Computed values

| crystal | system | functional | remark | result |
|---|---|---|---|---|
| the reaction N2H4* → 2 NH2* on Mo(321) | - | harmonic transition-state theory on optB88-vdW//rev-vdW-DF2 | the same calculation in rev-vdW-DF2 missed its lab check on barriers | base-10 logarithm of the forward reaction rate constant in s⁻¹ at 200 °C 12.9; base-10 logarithm of the forward reaction rate constant in s⁻¹ at 300 °C 13.0; base-10 logarithm of the forward reaction rate constant in s⁻¹ at 400 °C 13.1; log10 k_b (s⁻¹ per site, unit coverages) at 300 °C -18.7; log10 of the reactive sticking coefficient at 300 °C 0.0 |
| the reaction NH3* → NH2* + H* on Ru(0001) precovered with 11.8 O per nm² | 1.02 nm² cell | harmonic transition-state theory on RPBE//rev-vdW-DF2 | - | base-10 logarithm of the forward reaction rate constant in s⁻¹ at 200 °C -5.8; base-10 logarithm of the forward reaction rate constant in s⁻¹ at 300 °C -2.4; base-10 logarithm of the forward reaction rate constant in s⁻¹ at 400 °C 0.0; log10 k_b (s⁻¹ per site, unit coverages) at 300 °C 10.5 |